Computed values

monoclinic (P21/c) Hf0.5Zr0.5O2 with Y on 6.25% of the cation sites, Ti on 3.12% of the cation sites and compensating vacancies on 1.56% of the O sites, stress-free, one quasi-random Zr15Hf14Y2TiO63 cell / r²SCAN+rVV10 / ECN(Y): 6.7 / average bond length l_av of Y: 2.258 Å / ECN(Hf): 6.6 / average bond length l_av of Hf: 2.125 Å / ECN(Zr): 6.6 / average bond length l_av of Zr: 2.139 Å
Y-doped tetragonal (P42/nmc) ZrO2 with Y on 6.25% of cation sites and compensating vacancies on 1.56% of O sites, clamped to the polar phase's (001) plane at -1% biaxial strain, in its own lowest orientation, one quasi-random Zr30Y2O63 cell / r²SCAN+rVV10 / ECN(Y): 7.6 / average bond length l_av of Y: 2.309 Å / ECN(Zr): 6.7 / average bond length l_av of Zr: 2.151 Å / ECN(O): 3.4 / average bond length l_av of O: 2.159 Å
monoclinic (P21/c) HfO2 with Y on 12.5% of the cation sites and compensating vacancies on 3.12% of the O sites, with the dopants clustered on neighbouring sites, stress-free, Hf28Y4O62 cell / r²SCAN+rVV10 / ECN(Y): 6.1 / average bond length l_av of Y: 2.229 Å / ECN(Hf): 6.6 / average bond length l_av of Hf: 2.124 Å / ECN(O): 3.4 / average bond length l_av of O: 2.134 Å
monoclinic (P21/c) HfO2 with Y on 12.5% of the cation sites and Nb on 12.5% of the cation sites, stress-free, one quasi-random Hf24Y4Nb4O64 cell / r²SCAN+rVV10 / ECN(Y): 6.7 / average bond length l_av of Y: 2.242 Å / ECN(Hf): 6.7 / average bond length l_av of Hf: 2.128 Å / ECN(Nb): 6.4 / average bond length l_av of Nb: 2.041 Å
polar orthorhombic (Pca21) Hf0.5Zr0.5O2 with Y on 6.25% of the cation sites, Sc on 6.25% of the cation sites and compensating vacancies on 3.12% of the O sites, stress-free, one quasi-random Hf14Zr14Y2Sc2O62 cell / r²SCAN+rVV10 (remark: the polar phase is strongly distorted) / ECN(Y): 7.1 / average bond length l_av of Y: 2.295 Å / ECN(Hf): 6.6 / average bond length l_av of Hf: 2.127 Å / ECN(Zr): 6.5 / average bond length l_av of Zr: 2.146 Å
polar Pca2₁ HfO2 with cation-site Y and anion-site F fractions of 12.5% and 6.25% respectively, stress-free, one quasi-random Hf28Y4O60F4 cell / r²SCAN+rVV10 / ECN(Y): 6.8 / average bond length l_av of Y: 2.265 Å / ECN(Hf): 6.7 / average bond length l_av of Hf: 2.132 Å / ECN(O): 3.4 / average bond length l_av of O: 2.138 Å
P42/nmc ZrO2 containing 3.12 cation% Y, 3.12 cation% Sc and compensating vacancies on 1.56% of O sites, stress-free, one quasi-random Zr30YScO63 cell / r²SCAN+rVV10 / ECN(Y): 7.7 / average bond length l_av of Y: 2.317 Å / ECN(Zr): 6.7 / average bond length l_av of Zr: 2.157 Å / ECN(Sc): 6.0 / average bond length l_av of Sc: 2.140 Å
Y-doped tetragonal (P42/nmc) Hf0.5Zr0.5O2 with Y on 6.25% of cation sites and compensating vacancies on 1.56% of O sites, clamped to the polar phase's (001) plane at 0% biaxial strain, in its own lowest orientation, one quasi-random Hf15Zr15Y2O63 cell / r²SCAN+rVV10 (remark: the tetragonal cell is distorted, and is tetragonal only on average) / ECN(Y): 7.5 / average bond length l_av of Y: 2.316 Å / ECN(Hf): 6.4 / average bond length l_av of Hf: 2.124 Å / ECN(Zr): 6.6 / average bond length l_av of Zr: 2.150 Å